Calculated properties

The band of the Si-H stretch of SiH bonded to three Si (one mode per cell) at the reacting site before the step N-H* + Hf(NEtMe)4 → N-Hf(NEtMe)3* + HNEtMe on Si(100)-(2×1) surface made up of H–Si–Si–NH2 dimers with all NH2 groups on one side of the row (A_cell = 1.2 nm²) was studied in r2SCAN+rVV10 (remark: not checked against measurements), where its infrared band strength per cell for out-of-plane polarisation equals 22 km/mol.
The reaction Ge-Se + H2 → Ge-H + H-Se of one molecule with one Ge-Se bond in a-GeSe (single site chosen for a low-energy product: bond length 2.4 Å, Ge under attack with 4 Se neighbors, departing Se with 2 Ge neighbors and a bond angle of 94°) was studied in rev-vdW-DF2 on r2SCAN+rVV10 geometries (remark: the same calculation in r2SCAN+rVV10 missed its lab check on reaction energies; a learned potential made the glass), where its ΔE_r with respect to the isolated gas molecule and the empty glass host (exothermic if < 0) equals 0.22 eV.
The band of the Si-O stretch of O bonded to Mo and Si (mixed with the Mo-O stretch of O bonded to Mo and Si; one mode per cell) at the reacting site after the step O-MoCl4* + NH3 → O-MoCl3(NH2)* + HCl (earlier: MoCl5 binds at O-H and loses Cl as HCl) on low-cristobalite SiO2(101) (single-silanol coverage: 4.9 nm⁻²) (A_cell = 1.6 nm²) was studied in DFT (PBEsol) (remark: the product may have lower forms), where its bond length averaged over the stretching bonds equals 1.670 angstrom.
the gas-phase oxidative addition Ru(cymene) + HBr → RuH(cymene)Br (cymene: p-cymene) was studied in ωB97M-V//ωB97X-D3(BJ) (ωB97X-V for some structures) (remark: this method missed its lab check on transition metals' reaction enthalpies), where its reaction enthalpy ΔH_r (298 K) equals -258.2 kJ/mol, its reaction free energy ΔG at 100 °C and 1 bar equals -197.6 kJ/mol, its reaction free energy ΔG at 200 °C and 1 bar equals -180.7 kJ/mol, its reaction free energy ΔG at 300 °C and 1 bar equals -163.7 kJ/mol and its reaction free energy ΔG at 400 °C and 1 bar equals -146.7 kJ/mol.